{"compound": "indium(II) selenide", "space_group": "C2/m", "system": "+1.5% biaxial strain in the (100) plane, other dimensions held", "method": "r2SCAN+D3(BJ)", "remark": "doubtful: it relaxed to a cell whose proportions differ from the given one's by over 8%", "theoretical smallest direct gap [eV]": 1.572, "measured": "unstrained InSe (hexagonal layered): smallest direct gap 1.4 eV"}
{"compound": "Ni3CoF4Br4", "space_group": "Cm", "method": "r2SCAN", "remark": "not the ground state; doubtful: it includes the strain energy of another functional's geometry", "energy of mixing from CoFBr and NiFBr in the P21/m structure [meV/atom]": 2.084}
{"compound": "TiIn2F6", "space_group": "C2/m", "method": "SCAN+rVV10", "mean electron effective mass [m_e]": 1.60}
{"compound": "GaAl3Sb2As2", "space_group": "Pmm2", "method": "LDA", "hole mass (harmonic mean over directions) [m_e]": 0.160, "energy of mixing from GaAl3As4 and GaAl3Sb4 in the Pmm2 structure [meV/atom]": 33.34}
{"compound": "GeBiSe3", "space_group": "R-3", "system": "on the lattice of SiBiSe3", "method": "r2SCAN+D3(BJ)", "lowest optical phonon at the zone centre (negative if imaginary) [cm⁻¹]": 30.00}
{"compound": "AlBa2", "space_group": "I4/mmm", "method": "vdW-DF2", "lowest optical phonon at the zone centre (negative if imaginary) [cm⁻¹]": 54.68}
{"compound": "BaGeSb", "space_group": "P-6m2", "method": "r2SCAN-L", "volume [Å³/atom]": 33.0}
{"compound": "AgPd2Zr", "space_group": "I4/mmm", "method": "MACE-MPA-0 (machine-learned potential)", "formation energy [eV/atom]": -0.55}
{"compound": "Sn2PtCdO6", "space_group": "Cmmm", "system": "at 1.5 GPa", "method": "HSE06", "remark": "doubtful", "theoretical smallest direct gap [eV]": 1.572}
{"compound": "Al2GeSi", "space_group": "Cm", "method": "PBEsol", "volume [Å³/atom]": 17.2}
{"compound": "ordered Cs0.5Rb0.5AsF4", "space_group": "C2", "method": "PBEsol+D3(BJ)", "remark": "doubtful: it includes the strain energy of another functional's geometry", "formation energy [eV/atom]": -2.41}
{"compound": "ZnAuZr2", "space_group": "Pmm2", "method": "HSE06", "remark": "doubtful: it includes the strain energy of another functional's geometry", "formation energy [eV/atom]": -0.34}